Computed values

Crystal; Space group; System; Functional; Remark; Result
ordered CoSn₀.₅Ge₀.₅(001) slab; P2₁/c; 5.4 Å thin film; PBEsol; -; work function 4.52 eV
alpha-niobium hemicarbide; Pnma; -; PBEsol; -; density of states within about 0.4 eV of the Fermi level 0.477 states/eV per atom
Pt₃Ni₄Ge₄; P3m1; neutral platinum vacancy (V(Pt)) (14-fold site), 33-atom host supercell, chemical potentials taken from the elemental phases; BEEF-vdW; doubtful: it includes the strain energy of another functional's geometry; formation energy 0.52 eV
Ba₃SnN(112̄0) slab; P6₃/mmc; 11.3 Å thin film; PBEsol; -; density of states within about 0.2 eV of the Fermi level 0.830 states/eV per atom
LaAuS2; Pc; As substituting for S (next to 2 Au), 1 in 16; DD-r2SCANH; doubtful: the result may have an error that comes from the set-up or the analysis; largest spin moment on one atom 0.354 μB
LaInO3; P21/m; -; TASK; -; theoretical smallest direct gap 4.367 eV
TaS2; R-3m; Li substituting for Ta, 1 in 8; PET-OMAD-S (machine-learned potential); doubtful: it includes the strain energy of another functional's geometry; substitution energy 1.81 eV
Li3UO4; I4/mmm; (100) surface, 6.7 Å film; PBEsol; -; surface energy 0.69 J/m²